Simulation summary

formula, space group, system, method, mean interatomic distance between antimony and its 12 nearest neighbouring atoms [Å]
Ti4Al2BiSb, Pmmm, 1 + 1 superlattice, DFT (PBE), 2.944